DFT results

harmonic transition-state theory on optB88-vdW//rev-vdW-DF2 gives the elementary step SiH2OC(CF3)(CHC(CF3)(O))* → SiHOC(CF3)(CHC(CF3)(O))* + H* over the Ir(100) slab (remark: the same calculation in rev-vdW-DF2 missed its lab check on barriers; no saddle was found on the path) a log10 of the forward rate constant in s⁻¹ (200 °C) of 12.5, a log10 of the forward rate constant in s⁻¹ (300 °C) of 12.8, a log10 of the forward rate constant in s⁻¹ (400 °C) of 12.9 and a log10 of the backward rate constant in s⁻¹ (300 °C, per site at unit coverages) of 2.4.

harmonic transition-state theory on r²SCAN+rVV10//rev-vdW-DF2 gives the reaction CCCHO* → CHCC* + O* on Rh(100) (remark: the same calculation in rev-vdW-DF2 missed its lab check on barriers) a log10 of the forward rate constant in s⁻¹ (200 °C) of -0.9, a log10 of the forward rate constant in s⁻¹ (300 °C) of 1.6, a log10 of the forward rate constant in s⁻¹ (400 °C) of 3.3 and a log10 of the backward rate constant in s⁻¹ (300 °C, per site at unit coverages) of 4.0.

harmonic transition-state theory on RPBE//rev-vdW-DF2 predicts that the reaction Al(Me-amd)Cl2* → Al(Me-amd)Cl* + Cl* on Al-terminated NiAl(100) (Me-amd: N,N'-dimethylacetamidinate) has a log10 of the forward rate constant in s⁻¹ (200 °C) of 8.3, a log10 of the forward rate constant in s⁻¹ (300 °C) of 9.1, a log10 of the forward rate constant in s⁻¹ (400 °C) of 9.7, a log10 of the backward rate constant in s⁻¹ (300 °C, per site at unit coverages) of 6.5 and a log10 of the reaction probability per collision from the gas (300 °C) of -0.1.

harmonic transition-state theory on optB88-vdW//rev-vdW-DF2 predicts that the reaction MoCp2Cl2* → Mo(cyclo[CCHCHCHCH])CpCl2* + H* on Mo(110) precovered with 14.3 Zn per nm² (surface cell area 1.75 nm²) (remark: the same calculation in rev-vdW-DF2 missed its lab check on clean surfaces' barriers; the barrier may be too high, as the path starts above the reactants' lowest state; may be too fast, as any rise to the separated fragments isn't counted) has a log10 of the forward rate constant in s⁻¹ (200 °C) of 1.4, a log10 of the forward rate constant in s⁻¹ (300 °C) of 3.3, a log10 of the forward rate constant in s⁻¹ (400 °C) of 4.7 and a log10 of the reaction probability per collision from the gas (300 °C) of -2.2.

harmonic transition-state theory on r²SCAN+rVV10//rev-vdW-DF2 gives the reaction AlCpCl* → Al(Cp)* + Cl* on Al-terminated Ni2Al3(10-11) (remark: the same calculation in rev-vdW-DF2 missed its lab check on barriers; the saddle has no imaginary mode on a rigid slab; the saddle is mainly another motion than the bond's breaking) a log10 of the forward rate constant in s⁻¹ (200 °C) of 10.9, a log10 of the forward rate constant in s⁻¹ (300 °C) of 11.5, a log10 of the forward rate constant in s⁻¹ (400 °C) of 11.8 and a log10 of the backward rate constant in s⁻¹ (300 °C, per site at unit coverages) of 8.6.

harmonic transition-state theory on r²SCAN+rVV10//rev-vdW-DF2 predicts that Co(CH2CHCH2)(CO)3* + O* -> Co(CH2CHCH2)(CO)2* + CO2* on Co (0001) (remark: the same calculation in rev-vdW-DF2 missed its lab check on barriers; a ligand is bound by another atom than usual; its magnetic state may differ from rev-vdW-DF2's; the saddle is only one stage's, and another may be higher; DFT didn't follow the whole path) has a log10 of the forward rate constant in s⁻¹ (200 °C, per site at unit coverages) of 0.4, a log10 of the forward rate constant in s⁻¹ (300 °C, per site at unit coverages) of 2.5 and a log10 of the forward rate constant in s⁻¹ (400 °C, per site at unit coverages) of 4.0.

harmonic transition-state theory on optB88-vdW//rev-vdW-DF2 predicts that the reaction Al(CH3CH(CH2)CH3)3* → Al(CH3CH(CH2)CH3)2* + CH3CH(CH2)CH3* on Al-terminated θ-CuAl2(001) precovered with 1.6 Me-amd per nm² (1.83 nm² cell, Me-amd: N,N'-dimethylacetamidinate) (remark: the same calculation in rev-vdW-DF2 missed its lab check on clean surfaces' barriers; may be too fast, as any rise to the separated fragments isn't counted) has a log10 of the forward rate constant in s⁻¹ (200 °C) of 8.6, a log10 of the forward rate constant in s⁻¹ (300 °C) of 9.2, a log10 of the forward rate constant in s⁻¹ (400 °C) of 9.6 and a log10 of the reaction probability per collision from the gas (300 °C, if the layer doesn't block it) of 0.0.

harmonic transition-state theory on rev-vdW-DF2 gives TiF4(ads) → TiF3(ads) + F(ads) on C54 TiSi2(111) (Si termination, N(CH3)2 precoverage 3.7 nm⁻²) (surface cell area 1.36 nm²) (remark: this method missed its lab check on clean surfaces' barriers; the saddle has no imaginary mode on a rigid slab; the surface itself rearranges; the layer rearranges into a higher form than its reference, and a lower one may exist; may be too fast, as any rise to the separated fragments isn't counted) a log10 of the forward rate constant in s⁻¹ (200 °C) of 5.9, a log10 of the forward rate constant in s⁻¹ (300 °C) of 6.6, a log10 of the forward rate constant in s⁻¹ (400 °C) of 7.2 and a log10 of the reaction probability per collision from the gas (300 °C, if the layer doesn't block it) of -5.0.